Task: estimate the B2GP-PLYP-D3(BJ)//ωB97X-D3(BJ) result for e + W(CO)5(N2) → N2 + W(CO)5+ + 2e (dissociative ionization, gas phase) (remark: not checked against measurements).
Answer: thermochemical onset at 0 K 9.52 eV